First-principles data

- half-Heusler BiPtYb: r2SCAN+rVV10 formation energy -0.97 eV per atom
- beta-HfIN: r2SCAN+rVV10 formation energy -1.64 eV per atom
- Al2Sr (space group Imma): r²SCAN formation energy -0.30 eV per atom
- CaGe3Ni (space group I4mm): r2SCAN+rVV10 formation energy -0.46 eV per atom
- AlDyNi (space group P-62m): r²SCAN formation energy -0.62 eV per atom
- B2O6Zn3 (space group Pnnm): r²SCAN formation energy -2.04 eV per atom
- AgPtSmSn2 (space group P4/nmm): r²SCAN formation energy -0.68 eV per atom
- AlCuSe2 (space group Pmc2_1): HSE06+D3 formation energy -0.74 eV per atom
- Cu2ZnGa (space group P4/nmm): r²SCAN formation energy -0.05 eV per atom
- HfO4Zr (space group P-4m2): r²SCAN formation energy -3.73 eV per atom
- K2Se6Zr3 (space group C2/m), ISPIN = 1: PBE formation energy -1.41 eV per atom
- BaAuIn (space group Pnma): r²SCAN formation energy -0.72 eV per atom
- Cu3TaTe4 (space group P-43m): r²SCAN formation energy -0.33 eV per atom
- AlNaS5Zn3 (space group Cmc2_1): r2SCAN+rVV10 formation energy -1.11 eV per atom
- LaRbS2 (space group R-3m): r²SCAN formation energy -2.19 eV per atom
- BiRhTe (space group P2_13): r²SCAN formation energy -0.42 eV per atom